First-principles data

When the Na_i defect in keatite SiO2 is calculated with r²SCAN (remark: may include the filling of a band), the voltage for inserting one sodium atom is -1.35 V.
We ran r²SCAN on the Na_i defect in In2Al4O9 [P-3c1, No. 165] (remark: with one Al atom pushed out of its site, may include the filling of a band) and found that its voltage for inserting one sodium atom is -2.87 V.